Calculated properties

Task: estimate the r2SCAN+rVV10 result for Sr2Pd3Bi5 (space group Cmc21).
Answer: N(EF) with SOC 0.39 per eV per atom

Task: estimate the r²SCAN result for Ba2InHfO6 (space group Fm-3m).
Answer: N(EF) with SOC 0.56 per eV per atom

Task: estimate the r²SCAN result for CoPt3 (space group Imm2).
Answer: N(EF) with SOC 1.03 per eV per atom and cohesive energy with SOC 5.04 eV per atom

Task: estimate the r²SCAN result for CaMn4Sn6 (space group I-42m).
Answer: N(EF) with SOC 0.46 per eV per atom

Q: What does r²SCAN give for V9Au2Al (space group Pmmm)?
A: The N(EF) with SOC is 0.99 per eV per atom.

Q: What does r²SCAN give for Sc4AuSnO (space group Cmcm)?
A: The N(EF) with SOC is 0.54 per eV per atom.

Task: estimate the r2SCAN+rVV10 result for U3Bi4 (space group I-43d).
Answer: N(EF) with SOC 0.82 per eV per atom

Q: What does r²SCAN give for Ca5Au6Si4 (space group Cm)?
A: The N(EF) with SOC is 0.36 per eV per atom.